Crystal, Space group, System, Method, Remark, E_f [eV]
ordered Mg₀.₂Zn₀.₈O, "Cm, monoclinic", "neutral Zn vacancy (VZn) (site 3 of 4), 30-atom cell, μ_i = μ_i(pure element)", revPBE, doubtful: it includes the strain energy of another functional's geometry, 5.27
MoSi₃C₄, "P3m1, trigonal", "neutral C vacancy (VC) (site 1 of 4), 32-atom cell, μ_i = μ_i(pure element)", LAK, doubtful: it includes the strain energy of another functional's geometry, 0.58
Sn₂GeSiO₈, "I4̄, tetragonal", "neutral Ge antisite on the Sn site (GeSn) (4-fold site), 24-atom cell, μ_i = μ_i(pure element)", SCAN, doubtful: it includes the strain energy of another functional's geometry, 1.51
Ga₃Al₂P₂As₃, "R3m, rhombohedral", "neutral Ga antisite on the P site (GaP) (next to 4 Al), 30-atom cell, μ_i = μ_i(pure element)", PBE, -, 3.12